First-principles data

crystal & space group & functional & result \\
\hline
C17H11Cl2N3O & P-1 & r2SCAN+rVV10 & hole eff. mass (32° from a) 2.4 m₀; effective hole mass 19° away from the [111] direction 5.8 m₀; effective hole mass at 20 degrees from the direction perpendicular to the a–c plane 8.3 m₀ \\
BaCe2MnN4 & Cmcm & r²SCAN & effective hole mass parallel to a 2.2 m₀; c-axis hole mass mh,c 7.3 m₀; m*h,b 8.0 m₀ \\